unmodified aluminum (111), ordered monolayer of the thiol C11H24S (R-SH → RS* + ½ H2, R = undecyl), 4.84 molecules per nm², 1 per cell by optB88-vdW on rev-vdW-DF2 geometries (remark: not checked against measurements; a thicker slab binds a little more weakly) => SAM formation energy per molecule vs the unfunctionalized surface and gas-phase precursor (negative if exothermic) -2.42 eV
unmodified rhodium (111), ordered monolayer of the amine C4H11N (R-NH2 → RNH2*, R = butyl), 4.6 molecules per nm², 2 per cell by BEEF-vdW on rev-vdW-DF2 geometries (remark: not checked against measurements) => SAM formation energy per molecule vs the unfunctionalized surface and gas-phase precursor (negative if exothermic) -0.86 eV, WF of the uncoated surface 5.36 eV